| Compound | Symmetry | Theory | Result |
|---|---|---|---|
| ScNi4Al | F-43m, cubic | DFT-r2SCAN | N(EF) 0.75 per eV per atom |
| Y5Cu2Te | I4/mcm | DFT-r2SCAN | free-carrier plasma energy without interband screening 1.54 eV; minimum unscreened plasma energy over polarizations 1.23 eV; ħω of the lowest plasmon 13.56 eV; −ε1/ε2 at 633 nm 0.12; solar absorptance αs (opaque) 46 %; VLT (10 nm film) 35 % |
| Hf2Co | C2/m | DFT-r2SCAN | Drude plasma energy ħΩ_p 3.11 eV; square root of the mean-square Fermi velocity 3.08 ×10⁵ m/s; ρ0 × λ 16.3 ×10⁻¹⁶ Ω m²; minimum plasma frequency 2.30 eV; largest principal value of ωp 4.11 eV; ρ × λ (best axis) 9.88 ×10⁻¹⁶ Ω m² |
| CaNi6As4 | P-6m2, hexagonal | DFT-r2SCAN | imaginary dielectric function ε2 (interband only) at 3 eV 10; imaginary dielectric function ε2 (interband only) at 5 eV 8.4 |